DFT results

Task: estimate the r²SCAN result for MgGa2O2 [C2/m].
Answer: V/N 15.9 Å³/atom

Q: What does r²SCAN give for the MgZn3Se4 (110) surface [I-42m]?
A: The E_surf is 0.45 J/m^2.

Task: estimate the r²SCAN result for Ta3V [Pnnm].
Answer: ΔEf -0.01 eV per atom

Q: What does r²SCAN+rVV10 give for Sc3TiMnP5 [P4/nmm]?
A: The mass density is 3.64 g/cm3, the energy relative to competing phases is 123 meV/atom, the cohesive energy (E_coh) is 5.16 eV per atom and the total density of states (TDOS) at EF is 0.28 per eV per atom.

Q: What does r²SCAN give for Mn3FeIr2 [Amm2]?
A: The mass density is 12.33 g/cm3, the energy relative to competing phases is 50 meV/atom, the cohesive energy (E_coh) is 5.08 eV per atom and the total density of states (TDOS) at EF is 0.37 per eV per atom.

Q: What does r²SCAN give for Ca2Mg4NiSe7 [R-3m]?
A: The V/N is 21.4 Å³/atom.

Task: estimate the HSE result for Li2C2 [Immm].
Answer: calculated energy gap 4.72 eV

Task: estimate the r²SCAN result for VSi17N24 [Pm] (remark: the magnetic order is undecided).
Answer: site magnetic moment (max.) 0.77 μB, magnetization 0.03 T and energy by which FM order is favored over the best competing order 0.0 meV per magnetic atom

Q: What does r²SCAN+rVV10 give for NdFeTe3 [P4/nmm]?
A: The mass density is 6.71 g/cm3, the energy relative to competing phases is 58 meV/atom and the total density of states (TDOS) at EF is 0.17 per eV per atom.

Task: estimate the a learned potential, on a structure that the potential relaxed and DFT didn't result for LaMnAlO4 [Pnma].
Answer: equilibrium volume V0 from ML force field relaxation only (no DFT relaxation) 11.42 Å³/atom, E_f (MLIP energy and geometry, not DFT-relaxed) -3.022 eV per atom and energy relative to competing phases from a machine-learning potential, on a geometry optimized with the potential but not with DFT 246 meV/atom

Q: What does r²SCAN give for Sr7Sc6TiO18 [R-3]?
A: The modulus of rigidity is 52 GPa and the tensile modulus is 137 GPa.

Q: What does r²SCAN give for CaPtO2 [P4/mbm]?
A: The magnetic moment per atom is 0.00 Bohr magnetons per atom.

Task: estimate the r²SCAN result for LaTiAg6 [R3m].
Answer: ΔEf -0.02 eV per atom

Q: What does r²SCAN give for Ca3ScAlSb4 [R3c] (no spin)?
A: The V/N is 29.5 Å³/atom.

Task: estimate the r²SCAN result for HfZr4C4 [C2/m].
Answer: ΔEf -0.96 eV per atom

Q: What does r²SCAN give for Sr2ScRuO6 [P21/c]?
A: The V/N is 12.7 Å³/atom.

Q: What does r²SCAN give for CuBe4N3 [R-3m]?
A: The V/N is 7.7 Å³/atom.

Q: What does r²SCAN give for SrNi2C2 [Amm2]?
A: The magnetic moment per atom is 0.00 Bohr magnetons per atom.

Task: estimate the r²SCAN+rVV10 result for As5F3 [P-3].
Answer: bulk modulus K 16 GPa

Task: estimate the r²SCAN+rVV10 result for MnRh3Sb4 [Aem2].
Answer: mass density 9.19 g/cm3, cohesive energy (E_coh) 4.44 eV per atom and total density of states (TDOS) at EF 0.446 per eV per atom

Task: estimate the r²SCAN result for Ag3ZnO2 [P6_3/mmc].
Answer: magnetic moment per atom 0.00 Bohr magnetons per atom

Task: estimate the r²SCAN+rVV10 result for BiScSe3 [P2_1/m].
Answer: V/N 26.8 Å³/atom

Q: What does r²SCAN give for the (011) surface of HfFe2Si2 [Pbcm]?
A: The E_surf is 1.85 J/m^2.

Q: What does r²SCAN+rVV10 give for InPa2S6 [P-3]?
A: The mass density is 6.94 g/cm3, the energy relative to competing phases is 9 meV/atom, the cohesive energy (E_coh) is 5.37 eV per atom and the total density of states (TDOS) at EF is 0.57 per eV per atom.